Crystal & Space group & Case & Method & Remark & Result \\
\hline
YZr2Zn9 & C2/m & Sc substituting for Zr, 1 in 6 & BLYP & doubtful: it includes the strain energy of another functional's geometry & substitutional energy -0.18 eV \\
Ti2Se3 & No. 167 & (10-11)-oriented surface, 5.2 Å film & HSE06 hybrid DFT & - & calculated smallest valence-to-conduction band gap at the same k-point 0.780 eV \\
lithium chloride & No. 136 & (100)-oriented surface, 13.1 Å film & r2SCAN+D4 & - & ionization potential (IP) 7.87 eV \\
Cs2AgCl & No. 63 & (001)-oriented surface, 4.9 Å film & GGA-PBEsol & - & calculated smallest valence-to-conduction band gap at the same k-point 1.070 eV \\
chalcopyrite AgGaS2 & I-42d & Pt substituting for Ag, 25% Pt & r2SCAN meta-GGA & - & unit-cell parameter a 5.751 Å; c 10.15 Å; average distance from the dopant site to its 4 nearest neighbors 2.412 Å; lattice volume change on a per-atom basis -2.322 % \\
Ta2Pd9Ni & P4/mmm & neutral Ni vacancy, 48-atom cell & r2SCAN+rVV10 & - & electronic DOS in a window of about ±0.4 eV centered on the Fermi energy 0.331 states/eV per atom; spin polarization ratio near the Fermi energy -26.04 %; maximum site-projected spin moment 1.299 Bohr magnetons \\
Pu & Fddd & (001) surface, 10.5 Å film & r2SCAN meta-GGA & - & electronic DOS in a window of about ±0.2 eV centered on the Fermi energy 2.591 states/eV per atom \\
Ba2NiSbO6 & Fm-3m & Si substituting for Sb, 1 in 4 & v2-sregTM & - & electronic DOS in a window of about ±0.4 eV centered on the Fermi energy 0.365 states/eV per atom \\
La3Y2ScTe6 & C2/m & neutral Y vacancy, 36-atom cell & r2SCAN meta-GGA & - & electronic DOS in a window of about ±0.4 eV centered on the Fermi energy 0.627 states/eV per atom \\
vanadium dioxide & - & (110) surface slab, about 13 Å thick, with Se for the outermost O & GGA-PBEsol & - & WF 5.13 eV \\
monoclinic nickel tungstate & - & palladium atom occupying a nickel lattice site, 25% Pd & GGA-PBEsol & not the ground state & net spin magnetisation per cell 4.001 Bohr magnetons; maximum site-projected spin moment 1.492 Bohr magnetons \\
VW2CN2 & No. 187 & neutral vacant vanadium site, 24-atom cell & r2SCAN+rVV10 & - & electronic DOS in a window of about ±0.4 eV centered on the Fermi energy 0.321 states/eV per atom \\